DFT results

Q: What does transition-state theory on optB88-vdW//r2SCAN+rVV10 give for the reaction [C2H2N3]* + Ru(EtCp)2 → EtCp* + [C2H2N3]Ru(EtCp) (Ru(EtCp)2 = bis(ethylcyclopentadienyl)ruthenium) at a full inhibitor layer of 1,2,4-triazole (bound by triazole + OH* → C2H2N3* + H2O; 3.4 per nm²) on amorphous SiO₂ with 4.1 OH/nm² (surface cell area 1.45 nm², p = 10 Pa) (remark: not checked against measurements; one patch of a glass that a learned potential made; the by-product is still bonded; the slab has a lower form; with estimated vibrations)?
A: The E_a,des of the gaseous product at 250 °C (Arrhenius) is 1.21 eV and the lg(k_des/s⁻¹) for gaseous product desorption, T = 250 °C is 7.5.